First-principles data

Task: estimate the r²SCAN+U result for the (311) facet of AlMoO₄ in Cmmm (O-terminated, with O and AlMo beneath, from the bulk band edges).
Answer: valence band maximum below the vacuum level 7.4 eV

Task: estimate the HSE06 hybrid DFT result for the (10-1) surface of BaSr5O6 in C2/m (ending in BaSr5O6 over BaSr5O6, from the bulk band edges).
Answer: valence band maximum below the vacuum level 4.4 eV